Calculated properties

Crystal  Space group  Method  Volume [Å³ per atom]
H3RbSi  R3m  r2SCAN  20.7